(101̄0)-oriented Ta₂WC₃ surface [#186]
functional: r²SCAN
E_surf: 2.8 J/m^2

ScNbFeAl3 [R-3m], (11-26) surface
functional: r²SCAN
E_surf: 1.9 J/m^2

BiRhTeO6 [P-31c], (10-12) surface
functional: r²SCAN
E_surf: 0.9 J/m^2

BaTa8C8 [P-42m], (001) surface
functional: r²SCAN
remark: perhaps lowered by a distortion
E_surf: 0.5 J/m^2

(101)-oriented copper selenophosphate surface [#121]
functional: r²SCAN
E_surf: 0.3 J/m^2

Cs2W2O7 [Cmce], (001) surface
functional: r2SCAN+U+rVV10
E_surf: 0.2 J/m^2

(001)-oriented ZnTi₂O₄F₂ surface [#5]
functional: r²SCAN
E_surf: 0.7 J/m^2

(201)-oriented WSi surface [#198]
functional: r²SCAN
E_surf: 2.5 J/m^2

(101)-oriented Zn₃Se₂S surface [#9]
functional: r2SCAN+rVV10
E_surf: 0.6 J/m^2

HoNi6Pt24Pb [Pm], (100) surface
functional: r²SCAN
E_surf: 1.6 J/m^2

Na2Th2Ir5Si5 [P4/nmm], (001) surface
functional: r2SCAN+rVV10
E_surf: 0.3 J/m^2

(101̄2)-oriented Y₅Ge₃C surface [#193]
functional: GGA-PBEsol
E_surf: 1.1 J/m^2

Cs2B3C13 [Pmm2], (010) surface
functional: r²SCAN
E_surf: 0.3 J/m^2

(311)-oriented ScTi₅N₃ surface [#31]
functional: r²SCAN
E_surf: 2.2 J/m^2

(001)-oriented Cd₆ZnSb₂Te₄ surface [#5]
functional: r2SCAN+rVV10
E_surf: 0.5 J/m^2

(011)-oriented Cs₂AgVTe₄ surface [#70]
functional: r2SCAN+rVV10
E_surf: 0.2 J/m^2